With r2SCAN+rVV10, we obtain for a neutral silicon monovacancy (VSi) (site 2 of 2) in Nb₂Si₃C₅ (space group #8) (30-atom supercell, referenced to the pure elements) a defect formation enthalpy ΔH_f of 1.65 eV.